Q: What does r2SCAN on HSE06 geometries give for arsenic-site fluorine (F_{As}) in zincblende gallium monoarsenide (space group F-43m) (charge +1, spin 1/2, about Cs symmetry, nucleus: As with 4 Ga at 2.45 to 2.48 Å, 2.48 Å from the atom with the most spin) (remark: this charge is never the stable one; the isotropic part lacks core polarization; in a test radical the isotropic part was over 25% off the all-electron value)?
A: The ⁷⁵As isotropic hyperfine coupling constant a_iso is 66.5 MHz and the axial hyperfine interaction parameter b for ⁷⁵As (where A∥ = a + 2b) is 11.2 MHz.

Task: estimate the PBEsol on HSE06 geometries result for an oxygen–arsenic defect pair (O_{i}–As_{Si}) in alpha-quartz silicon(IV) oxide (charge 0, spin 1/2, about C1 symmetry, nucleus: As with 5 O at 1.71 to 1.78 Å, part of the defect, 1.72 Å from the atom with the most spin) (remark: the isotropic part lacks core polarization; in a test radical the isotropic part was over 25% off the all-electron value).
Answer: ⁷⁵As isotropic hyperfine coupling constant a_iso -140 MHz and axial hyperfine interaction parameter b for ⁷⁵As (where A∥ = a + 2b) -1.92 MHz